Calculated properties

Crystal; Symmetry; System; Functional; Remark; Maximum site-projected spin moment [Bohr magnetons]
MnFeGa; I4mm; (110) surface, 7.3 Å film; PBEsol; doubtful: the cells may be in different spin or electronic states, so their differences needn't come from the stated change; 2.565
HgCoC4N4S4; C2, monoclinic; -; PBEsol+U; -; 2.680